First-principles data

r2SCAN + harmonic transition-state theory gives helium hopping between interstitial positions in IrSi (Pnma, no. 62) (on the way He takes a site of Si and pushes that atom out, in the fastest direction, along [010]) (remark: not checked against measurements; the barrier within one plane is at rougher settings; one hop wasn't confirmed by a DFT saddle, so a barrier may be higher; most of the impurity would be trapped at vacancies, so a measured diffusivity would be lower) a log₁₀ D (D in m²/s) at 100 °C of -19.3, a log₁₀ D (D in m²/s) at 400 °C of -13.3, a log₁₀ D (D in m²/s) at 800 °C of -10.4, an apparent activation energy of the diffusion coefficient at 400 °C of 1.01 eV and a log₁₀[D₀/(m² s⁻¹)] at 400 °C of -5.7. HSE06-D3(BJ)//r2SCAN+rVV10 predicts that the reaction Si2Cl6 → SiCl3* + SiCl3* (dissociative adsorption; SiCl3 = trichlorosilyl) on unfunctionalized a-InGaZnO4 (1.16 nm² cell) (remark: one patch of a glass that a learned potential made) has a theoretical thin-slab E_g including surface states prior to reaction of 2.99 eV, a top of the slab's occupied states referenced to vacuum before the step of -8.03 eV, a slab ε_LUMO referenced to the vacuum level (before reaction) of -5.04 eV and a theoretical band gap of the thin slab with adsorbed products (surface states included) of 3.01 eV. r2SCAN+rVV10//rev-vdW-DF2 predicts that the reaction CH3C(C)NH2* → CH3C(C)NH* + H* on Pt(111) (remark: the same calculation in rev-vdW-DF2 missed its lab check) has an E_TS − E_IS, with the adsorbed reactant as initial state of 1.08 eV. PBEsol predicts that the band of the umbrella of CH3 bonded to Si (3 modes per cell) at the reacting site after the step Hf-O-H* + SiMe3(NMe2) → Hf-O-SiMe3* + HNMe2 (earlier: HfCl4 binds at O-H and loses Cl as HCl, then H2O replaces the grafted group's Cl with OH, releasing HCl (three times)) on α-cristobalite SiO2(101) surface with 4.9 single silanol groups per nm² (1.6 nm² cell) (remark: not checked against measurements; another conformer than in r2SCAN+rVV10; a dipole slope is far from the other methods'; the product may have lower forms; rough, from few k-points) has an integrated IR absorption intensity per cell, summed over both in-plane polarisations of 91 km/mol. r2SCAN+rVV10 predicts that wurtzite AlN with O on 6.25% of the anion sites and compensating vacancies on 2.08% of the cation sites ((0001) film at -2% biaxial strain, Al47N45O3 cell, uniform polarization reversal through the layered hexagonal structure) (remark: not checked against measurements) has a switching barrier E_b of 566.6 meV per formula unit and a reaction energy of polarization switching, E_final − E_initial, without dopant rearrangement of 0.0 meV per formula unit. PBEsol ΔSCF on r2SCAN+rVV10 geometries gives an N atom (bonded to 2 H and C, and to Ru of the surface) of intact adsorbed (3-aminopropyl)triethoxysilane on (2×2)-O/Ru(0001) (0.25 ML, hcp hollow) (coverage 0.57 per nm²) (remark: its lab check passed, but had no case like this) a N 1s BE (vs. E_F, one-point calibration to experiment) of 399.70 eV. HSE06 predicts that Ba on Ga's site in zinc-blende GaP (F-43m) has a minimum Ba–P interatomic distance in charge state +1 of 2.85 Å, a magnitude of the Ba displacement from its lattice site for defect charge +1 of 1.14 Å, a minimum Ba–P interatomic distance in charge state 0 of 2.81 Å, a magnitude of the Ba displacement from its lattice site for defect charge 0 of 1.02 Å, a minimum Ba–P interatomic distance in charge state -1 of 2.87 Å and a magnitude of the Ba displacement from its lattice site for defect charge -1 of 0.96 Å. HSE06 on r2SCAN geometries gives an In atom (bonded to 5 O; to 6 O without the defect; 2.83 Å from the defect) at interstitial H (charge +1; as a hydroxyl; nearest metals Zn at 2.4 Å, In at 2.6 Å, In at 2.8 Å, In at 2.9 Å and In at 3.0 Å) in amorphous InZnO_x (In/Zn = 2/1) (remark: such values missed their lab check, which had only other elements; a learned potential made the glass; the structure isn't a minimum in HSE06) a quadrupole coupling constant C_Q of ¹¹⁵In of -68 MHz.